First-principles data

Task: estimate the PBEsol result for InGaAlN3 (I212121) (remark: doubtful: a label or description may not fit the structure that was computed).
Answer: E_rel (reference: Pmm2 ordering, 60% unlike pairs) -5.619 meV per atom